Simulation summary

formula & symmetry & system & theory & remark & computed energy band gap [eV] \\
\hline
CuAl(Te$_{0.896}$S$_{0.104}$)$_2$ & I$\bar{4}$2d & substitutionally disordered alloy & hybrid DFT (HSE06) & - & 2.09 \\
Ba2NF & R-3m & - & DFT (r2SCAN) & - & 1.20 \\
La$_2$NiPt$_{0.25}$Ti$_{0.75}$O$_6$ & P2$_1$/c & substitutionally disordered alloy & hybrid DFT (HSE06) & - & 4.02 \\
Y$_2$Mo$_{0.5}$Mn$_{1.5}$O$_7$ & Fd$\bar{3}$m & substitutionally disordered alloy & hybrid DFT (HSE06) & - & 1.10 \\
NiTi$_{0.25}$Mn$_{0.75}$O$_3$ & R$\bar{3}$ & substitutionally disordered alloy & hybrid DFT (HSE06) & - & 3.14 \\
In$_3$TeSe$_3$ & R$\bar{3}$ & - & r2SCAN+rVV10 & - & 0.00 \\
Zr$_{0.625}$V$_{0.375}$O$_2$ & P2$_1$/c & substitutionally disordered alloy & hybrid DFT (HSE06) & The cell didn't keep the structure that is given, since its atoms lie 0.33 Å (rms) from their sites, so its values are those of a distorted form & 2.57 \\
GaN0.927As0.073 & F-43m & random alloy & hybrid DFT (HSE06) & - & 1.72 \\
Ge$_{2.222}$Si$_{0.778}$N$_4$ & P6$_3$/m & substitutionally disordered alloy & hybrid DFT (HSE06) & - & 4.32 \\
Sr$_3$V$_{0.25}$Ti$_{1.75}$O$_7$ & I4/mmm & substitutionally disordered alloy & hybrid DFT (HSE06) & - & 2.60 \\
(Ba$_{0.25}$Sr$_{0.75}$)$_2$SiO$_4$ & Pnma & substitutionally disordered alloy & hybrid DFT (HSE06) & The cell didn't keep the structure that is given, since the atoms of one kind of site moved 0.33 Å together, so its values are those of a distorted form & 6.30 \\
CuCa & P2$_1$/m & - & DFT (r2SCAN) & - & 0.00 \\
Ca$_{0.492}$Mg$_{0.508}$O & Fm$\bar{3}$m & substitutionally disordered alloy & hybrid DFT (HSE06) & - & 5.83 \\
CaSrO (Ca content 24.6%) & Fm$\bar{3}$m & substitutionally disordered alloy & hybrid DFT (HSE06) & - & 4.88 \\
La$_3$Ir$_{0.125}$Ta$_{0.875}$O$_7$ & Cmcm & substitutionally disordered alloy & hybrid DFT (HSE06) & The cell didn't keep the structure that is given, since the atoms of one kind of site moved 0.14 Å together, so its values are those of a distorted form & 1.85 \\
CuAl$_{0.5}$Rh$_{0.5}$O$_2$ & R$\bar{3}$m & substitutionally disordered alloy & hybrid DFT (HSE06) & - & 2.86 \\